DFT results

CCHCH2CCCH2CH2CHO* → CCHCH2CCCH2CH2CO* + H* on Ir(211)
functional: rev-vdW-DF2
remark: not checked against measurements
reaction energy (each species adsorbed separately): -0.51 eV

amorphous SiO2 with 4.1 OH per nm², reaction [CHO2]* + Ru(EtCp)2 → EtCp* + [CHO2]Ru(EtCp) (Ru(EtCp)2 = bis(ethylcyclopentadienyl)ruthenium) at a full inhibitor layer of HCOOH (bound by HCOOH + OH* → CHO2* + H2O; 4.1 per nm²), less one molecule per cell,, 1.45 nm² cell
functional: HSE06-D3(BJ)//r2SCAN+rVV10
remark: not checked against measurements; one patch of a glass that a learned potential made; the separated products may be too high; the slab has a lower form
reaction energy (from the separated reactants to the separated products): 2.52 eV

splitting of chemisorbed Mo(CH3NCH2) into a molybdenum adatom and adsorbed CH3NCH2 on Mo(110)
functional: rev-vdW-DF2
remark: this method puts whole depositions too far uphill
reaction energy (each species adsorbed separately): -0.16 eV

hydroxylated rutile SnO2(110), with 4.7 terminal OH and 4.7 bridging OH per nm², reaction O-H* + SiMe3(NMe2) → O-SiMe3* + HNMe2 (SiMe3(NMe2) = (dimethylamino)trimethylsilane), 1.29 nm² cell
functional: optB88-vdW//r2SCAN+rVV10
remark: not checked against measurements; sensitive to the slab's thickness
reaction energy (from the separated reactants to the adsorbed products): -0.98 eV
reaction energy (from the separated reactants to the separated products): -0.37 eV
reaction energy (from the separated reactants to the separated products, with the surface annealed): -0.83 eV
desorption energy of the gaseous product: 0.62 eV

clean (110) surface of tungsten, reaction HfCp(NMe2)3 → C11H22HfN3* + H* (by C-H scission; HfCp(NMe2)3 = (cyclopentadienyl)tris(dimethylamido)hafnium) at a full inhibitor layer of hexafluoroacetylacetone (enol) (bound by Hhfac → C5HO2F6* + ½ H2; 2.0 per nm²), 1.48 nm² cell
functional: optB88-vdW//r2SCAN+rVV10
remark: not checked against measurements; a product has no bond to the surface, and might desorb
reaction energy (from the separated reactants to the adsorbed products): -1.66 eV

reaction dmbd* → CH3C(CH)C(CH2)CH3* + H* on Ru(10-11), dmbd: 2,3-dimethylbutadiene
functional: RPBE//rev-vdW-DF2
remark: not checked against measurements
reaction energy (each species adsorbed separately): -0.24 eV

Co(CH3)Cl* + H* -> CoCl* + CH4* on Co (0001)
functional: optB88-vdW//rev-vdW-DF2
remark: this method puts whole depositions too far uphill
reaction energy (each species adsorbed separately): 0.09 eV

splitting of surface-bound Mo(NH2)F5 into surface-bound Mo(NH)F5 and one hydrogen adatom on the (001) face of beta-Mo2N terminated by molybdenum and nitrogen
functional: rev-vdW-DF2
remark: this method puts whole depositions too far uphill
reaction energy (each species adsorbed separately): -0.06 eV

cyclo[CH2CH2CH2CHCH]* → cyclo[CH2CH2CHCHCH]* + H* on the Si-terminated (111) surface of CoSi2
functional: optB88-vdW//rev-vdW-DF2
remark: not checked against measurements
reaction energy (each species adsorbed separately): 0.18 eV

the reaction CH2C* → CH2* + C* on Al-terminated Al3Ta(110)
functional: optB88-vdW//rev-vdW-DF2
remark: not checked against measurements
reaction energy (each species adsorbed separately): 0.82 eV

amorphous Si3N4 with 4.3 NH2 and 4.3 NH per nm², reaction [CHO2]* + MoO2Cl2 → Cl* + [CHO2]MoO2Cl at a full inhibitor layer of HCOOH (bound by HCOOH + NH2* → CHO2* + NH3; 4.3 per nm²), 1.16 nm² cell
functional: rev-vdW-DF2//r2SCAN+rVV10
remark: not checked against measurements; its edge-sharing tetrahedra may be unusually reactive; one patch of a glass that a learned potential made; the slab has a lower form
reaction energy (from the separated reactants to the separated products): 0.39 eV

pristine (100) surface of TiN, reaction MoCl5 → MoCl4* + Cl* at a full inhibitor layer of hexanethiol (bound by HexSH → C6H13S* + ½ H2; 5.6 per nm²), less one molecule per cell,, 1.78 nm² cell
functional: r2SCAN+rVV10
remark: not checked against measurements; other bonds change too; the inhibitors move aside, over an unknown barrier
reaction energy (from the separated reactants to the adsorbed products): -3.76 eV

amorphous HfO2 with 6.7 OH per nm², reaction O-H* + MoCl5 → O-MoCl4* + HCl at a full inhibitor layer of butanethiol (bound by BuSH + OH* → C4H9S* + H2O; 3.3 per nm²), 1.19 nm² cell
functional: r2SCAN+rVV10
remark: not checked against measurements; one patch of a glass that a learned potential made
reaction energy (from the separated reactants to the separated products): 0.33 eV

amorphous organosilicate dielectric (SiCOH) averaging 0.33 methyl groups per silicon atom (simulated as Si30C10O55H30), reaction Si-O + NH3 → Si-NH2 + H-O of one molecule with one Si-O bond, at one 1.63 Å bond picked for a low transition state, with the attacked Si bonded to 4 O, and the leaving O to 2 Si at an angle of 126° to the bond
functional: r2SCAN on r2SCAN+rVV10 geometries
remark: the same calculation in r2SCAN+rVV10 missed its lab check on reaction energies; the glass is a bond-switching model
reaction energy (from the free gas and the empty glass, negative if favourable): 0.44 eV

the reaction N2H4* → NH2NH* + H* on Rh(111) precovered with 3.0 CH2CHCH2 per nm², 1.01 nm² cell
functional: rev-vdW-DF2
remark: not checked against measurements
reaction energy (each species adsorbed separately): -0.45 eV

reaction of adsorbed TiBr4 with adsorbed AlH2 to give adsorbed AlH2Br and adsorbed TiBr3 on Al-terminated γ-TiAl(110)
functional: r2SCAN+rVV10//rev-vdW-DF2
remark: this method puts whole depositions too far uphill; a bond is so stretched that an adsorbate may be little more than its pieces; the energy of spin polarization is rev-vdW-DF2's; the slab's lower magnetic state isn't used
reaction energy (each species adsorbed separately): -0.14 eV

(2×1)-reconstructed Si(100) surface with each dimer atom capped by a single H, etch step (*Si)2(*SiH)SiH + H(g) → (*Si)2SiH2 + *SiH• (H• breaking the Si-Si dimer bond; biaxially strained by -2%), 1.14 nm² cell
functional: RPBE//r2SCAN+rVV10
remark: not checked against measurements
reaction energy (from the separated reactants to the product): -1.04 eV

fragmentation CH3CH(a) → CH3(a) + CH(a) on (210)-oriented TiSi with silicon termination (axis convention b < c < a)
functional: RPBE//rev-vdW-DF2
remark: not checked against measurements
reaction energy (each species adsorbed separately): 0.63 eV

non-crystalline SiCN hydrogenated to 39 at.% H (cell formula Si36N22C28H54), reaction Si-N + HBr → Si-Br + H-N of one molecule with one Si-N bond, at one 1.76 Å bond picked for a low transition state, with the attacked Si bonded to 1 H, 1 N and 2 C, and the leaving N to 3 Si at angles of 112° and 128° to the bond
functional: r2SCAN+rVV10
remark: this method missed its lab check on reaction energies; the glass is a bond-switching model
reaction energy (from the free gas and the empty glass, negative if favourable): -0.06 eV

surface step cyclo[C(CH2CH3)(SiI2)CHCHCHCH]* → cyclo[C(CH2CH3)(SiI)CHCHCHCH]* + I* on the Ni-terminated δ-Ni2Si(100) surface, axes b < a < c
functional: RPBE//rev-vdW-DF2
remark: not checked against measurements
reaction energy (each species adsorbed separately): -0.50 eV

elementary step CH3Cl* + * → CH3* + Cl* on Mo3Si(110) with Si termination
functional: rev-vdW-DF2
remark: not checked against measurements
reaction energy (each species adsorbed separately): -1.22 eV

the reaction NH3* + I* → NH2* + HI* on Ni(111)
functional: r2SCAN+rVV10//rev-vdW-DF2
remark: not checked against measurements
reaction energy (each species adsorbed separately): 2.20 eV

hydroxylated monoclinic ZrO2(-111), with 4.5 bridging OH per nm², reaction Mo(NMe2)4 → Mo(NMe2)3* + NMe2* (with further changes of bonds; Mo(NMe2)4 = tetrakis(dimethylamido)molybdenum), 1.33 nm² cell
functional: HSE06-D3(BJ)//r2SCAN+rVV10
remark: not checked against measurements; other bonds change too
reaction energy (from the separated reactants to the adsorbed products): -3.25 eV

splitting of adsorbed SiH3N(C(CH3)(NCH3))(CH3) into surface-bound SiH3 and N,N'-dimethylacetamidinate fragments on the CsCl-type RuSi(110) face terminated by both ruthenium and silicon, Me-amd: N,N'-dimethylacetamidinate
functional: rev-vdW-DF2
remark: not checked against measurements
reaction energy (each species adsorbed separately): -0.19 eV

reaction SiBr* + H* → HBr* + Si* on Si-terminated hexagonal MoSi2(10-11)
functional: r2SCAN+rVV10//rev-vdW-DF2
remark: not checked against measurements
reaction energy (each species adsorbed separately): 1.47 eV

the reaction Ta(N(CH3)2)* → Ta(CH3NCH2)* + H* on N-terminated ε-TaN(10-11)
functional: r2SCAN+rVV10//rev-vdW-DF2
remark: this method puts whole depositions too far uphill
reaction energy (each species adsorbed separately): -1.16 eV

the reaction CH3CH2CH* → CH3CH2C* + H* on Si-terminated TaSi2(10-12)
functional: r2SCAN+rVV10//rev-vdW-DF2
remark: not checked against measurements
reaction energy (each species adsorbed separately): -0.27 eV

hydrogen-passivated silicon (001) 2×1 surface with one buried As atom just under the reaction site, reaction H* + H* → H2(g) (recombinative desorption) at the two atoms of one dimer (Si-H and Si-H), 2.36 nm² cell
functional: rev-vdW-DF2//r2SCAN+rVV10
remark: not checked against measurements; its electronic state is in doubt
reaction energy (to the separated products): 1.16 eV
reaction energy (to the adsorbed products, before desorption): 1.12 eV
desorption energy of the gaseous product: 0.04 eV

amorphous WO3 with 4.1 OH/nm² (model of the native oxide on W), reaction Ru(EtCp)(NC4H4) → RuC11H13N(H)* (in which the surface's O-H bond parts, with what it took from the surface in brackets; Ru(EtCp)(NC4H4) = (ethylcyclopentadienyl)(pyrrolyl)ruthenium), 1.46 nm² cell
functional: rev-vdW-DF2//r2SCAN+rVV10
remark: not checked against measurements; one patch of a glass that a learned potential made
reaction energy (from the separated reactants to the adsorbed products): -1.41 eV

a-Ta2O5 with an OH site density of 4.7 sites/nm², reaction [C6H5N]H* + Hf(NMe2)4 → [C6H5N]Hf(NMe2)3* + HNMe2 (Hf(NMe2)4 = tetrakis(dimethylamido)hafnium) at a full inhibitor layer of aniline (bound by aniline + OH* → C6H6N* + H2O; 3.9 per nm²), less one molecule per cell,, 1.27 nm² cell
functional: ωB97M-V//r2SCAN+rVV10
remark: not checked against measurements; one patch of a glass that a learned potential made; the slab has a lower form
reaction energy (from the separated reactants to the adsorbed products): -0.86 eV
reaction energy (from the separated reactants to the separated products): -0.40 eV

the reaction SiI2CH3* → CH3* + SiI2* on Si-terminated NbSi2(10-12)
functional: optB88-vdW//rev-vdW-DF2
remark: not checked against measurements; the surface itself rearranges
reaction energy (each species adsorbed separately): 0.03 eV

Cu2O(100) model of the Cu native oxide, with 5.6 bridging OH sites per nm², reaction O-[C6H11]* + Hf(NMe2)4 → O-Hf(NMe2)3* + [C6H11]NMe2 (Hf(NMe2)4 = tetrakis(dimethylamido)hafnium) at a full inhibitor layer of 3-hexyne (bound by hexyne + H* → C6H11*; 2.8 per nm²), less one molecule per cell,, 1.43 nm² cell
functional: optB88-vdW//r2SCAN+rVV10
remark: not checked against measurements
reaction energy (from the separated reactants to the adsorbed products): 0.52 eV